First-principles data

We ran HSE06 on r²SCAN geometries on an In atom (bonded to 4 O; 3.36 Å from the defect) at an O vacancy (charge 0; the missing O was bonded to 2 In, 1 Ga and 1 Zn; nearest metals In at 1.7 Å, Ga at 1.8 Å, Zn at 2.2 Å, In at 2.4 Å and In at 3.4 Å) in amorphous In-Ga-Zn oxide (In:Ga:Zn = 3:2:1) (remark: such values missed their lab check, which had only other elements; a learned potential made the glass; the sign means little, as η is near 1) and found that its ¹¹⁵In quadrupole coupling C_Q (eQV_zz/h) is -252 MHz.
We ran LAK on r²SCAN geometries on an In atom (with a share of the trapped electrons; neighbours O at 2.17, 2.20, 2.23 and 2.44 Å; nearest metal In at 2.83 Å; 1.68 Å from the defect) at an O vacancy (charge 0; the missing O was bonded to 2 In and 1 Ga; nearest metals In at 1.7 Å, In at 1.9 Å, Ga at 2.0 Å, In at 3.6 Å and In at 3.8 Å) in indium gallium oxide (amorphous, 2 In per 1 Ga) (remark: such values missed their lab check, which had only other elements; a learned potential made the glass) and found that its ¹¹⁵In quadrupole coupling C_Q (eQV_zz/h) is -197 MHz and its EFG tensor asymmetry is 0.59.
We ran DFT (r2SCAN) on an In atom (with a share of the trapped electrons; neighbours O at 2.25, 2.26, 2.26 and 2.36 Å; nearest metal Zn at 3.04 Å; 1.9 Å from the defect) at an O vacancy with one H 2.6 Å away (charge -1; as H on metal; the missing O was bonded to 3 In; the metals nearest to the vacant site are In at 1.9 Å, In at 2.2 Å, In at 2.3 Å, In at 2.9 Å and Zn at 3.2 Å) in In-Ga-Zn oxide (amorphous, 10:1:1 metal atomic ratio) (remark: such values missed their lab check, which had only other elements; a learned potential made the glass; it may ionize in a larger cell; metals trap two of the electrons, and in HSE06 such forms are almost never as stable as charge +1) and found that its ¹¹⁵In quadrupole coupling C_Q (eQV_zz/h) is -198 MHz and its EFG tensor asymmetry is 0.83.
We ran HSE06 on r²SCAN geometries on an In atom (bonded to 5 O; 3.60 Å from the defect) at an O vacancy holding one H (charge -1; as H on metal; the missing O was bonded to 1 In and 3 Ga; nearest metals In at 1.5 Å, Ga at 1.7 Å, Ga at 2.1 Å, Ga at 2.7 Å and Ga at 3.0 Å) in indium gallium oxide (amorphous, 1 In per 1 Ga) (remark: such values missed their lab check, which had only other elements; a learned potential made the glass; metals trap two of the electrons, and in HSE06 such forms are almost never as stable as charge +1; includes a lasting rearrangement of the glass) and found that its ¹¹⁵In quadrupole coupling C_Q (eQV_zz/h) is 369 MHz.